DFT results

PbCr2S4 (P2/m) / r2SCAN+rVV10 / maximum local moment m_max 2.79 μB / μ_0M_s 0.48 T / ferromagnetic stabilization energy relative to the lowest competing magnetic order 6.2 meV per magnetic atom
fluorite-type AuGa2 / r2SCAN / magnetization M 0.0 μB per atom
Cs2LiCrBr6 (P-3m1) / r2SCAN+rVV10 / magnetization M 0.0 μB per atom
Ta2ReCoP2 (Pmc21) / r2SCAN / magnetization M 0.0 μB per atom